{"compound": "tetratantalum hafnium pentacarbide", "space_group": "No. 87", "system": "fluorine incorporated on the carbon sublattice (F_C) (next to 2 Hf and 4 Ta), 1 out of 15", "method": "r2SCAN+D3(BJ)+SOC", "substitution energy [eV]": -1.4}
{"compound": "Sc10Sb3Te3", "space_group": "P-62m", "system": "Lu substituting for Sc (next to 3 Sb, 2 Sc and 3 Te), 1 in 20", "method": "r2SCAN+SOC", "remark": "doubtful: it includes the strain energy of another functional's geometry", "substitution energy [eV]": 0.3}
{"compound": "InGa₄AlSb₆ (indium gallium aluminum antimonide)", "space_group": "No. 6", "system": "germanium incorporated on the aluminum sublattice (Ge_Al), 1 out of 4", "method": "HSE06 hybrid DFT", "remark": "doubtful: it includes the strain energy of another functional's geometry", "substitution energy [eV]": 1.3}
{"compound": "ZrS3", "space_group": "P21/m", "system": "Cu substituting for S (site 1 of 3), 1 in 24", "method": "DFT-LDA", "remark": "doubtful: it includes the strain energy of another functional's geometry", "substitution energy [eV]": 1.3}
{"compound": "Zr₅Si₃N", "space_group": "No. 193", "system": "niobium incorporated on the zirconium sublattice (Nb_Zr) (8-fold site), 1 out of 20", "method": "vdW-DF3-opt1", "remark": "doubtful: it includes the strain energy of another functional's geometry", "substitution energy [eV]": 0.0}
{"compound": "YIr₄B₄ (yttrium iridium boride)", "space_group": "No. 86", "system": "carbon incorporated on the boron sublattice (C_B), 1 out of 16", "method": "MACE-MPA-0 (machine-learned potential)", "substitution energy [eV]": 1.8}
{"compound": "HfPtGa", "space_group": "P-62c", "system": "Sn substituting for Ga, 1 in 12", "method": "r2SCAN meta-GGA", "substitution energy [eV]": 0.6}
{"compound": "Sc₂AsSb", "space_group": "No. 166", "system": "tellurium incorporated on the antimony sublattice (Te_Sb), 1 out of 7", "method": "r2SCAN meta-GGA", "substitution energy [eV]": -0.9}
{"compound": "EuBrI", "space_group": "No. 62", "system": "sulfur incorporated on the bromine sublattice (S_Br), 1 out of 8", "method": "PET-OMat-S (machine-learned potential)", "substitution energy [eV]": 0.5}
{"compound": "Ga₃Al₂N₄P", "space_group": "No. 8", "system": "germanium incorporated on the gallium sublattice (Ge_Ga) (next to 4 N), 1 out of 9", "method": "PET-OMat-S (machine-learned potential)", "substitution energy [eV]": 1.9}
{"compound": "CuAlSSe", "space_group": "No. 9", "system": "phosphorus incorporated on the sulfur sublattice (P_S), 1 out of 10", "method": "r2SCAN meta-GGA", "substitution energy [eV]": 1.8}
{"compound": "Mg₂Hf₂Pt₃ intermetallic", "space_group": "No. 160", "system": "cadmium incorporated on the magnesium sublattice (Cd_Mg) (13-fold site), 1 out of 8", "method": "PET-MAD-S 1.6 (machine-learned potential)", "substitution energy [eV]": 0.7}
{"compound": "Zr₃Te₂ (zirconium telluride)", "space_group": "No. 139", "system": "iodine incorporated on the tellurium sublattice (I_Te), 1 out of 10", "method": "HSE06+D3(BJ)", "substitution energy [eV]": 0.4}
{"compound": "SrLa2AlO", "space_group": "P2/m", "system": "Cl substituting for O, 1 in 6", "method": "r2SCAN meta-GGA", "remark": "doubtful", "substitution energy [eV]": 3.7}
{"compound": "Hf₂Ge (hafnium germanide)", "space_group": "No. 140", "system": "silicon incorporated on the germanium sublattice (Si_Ge), 1 out of 8", "method": "PET-MAD-S 1.6 (machine-learned potential)", "substitution energy [eV]": -0.2}
{"compound": "MnBiAsO₅", "space_group": "No. 2", "system": "nickel incorporated on the manganese sublattice (Ni_Mn), 1 out of 4", "method": "r2SCAN meta-GGA", "substitution energy [eV]": 1.9}